First-principles data

With PBE0-D3(BJ)//ωB97X-D3(BJ), we obtain for gaseous CH2OMe (name: methoxymethyl radical) (remark: not checked against measurements) a VIE of 7.77 eV, an adiabatic electron affinity EA_ad (anion undergoes rearrangement) of 1.71 eV and a vertical electron detachment energy of the rearranged anion of 1.62 eV.
With DFT-HSE06, we obtain for C_i in cubic boron nitride (μi = μi(pure element) for every species) (remark: a lower state may be missing; not checked against measurements) an E_f(q = -2, EF = E_VBM) of 20.30 eV.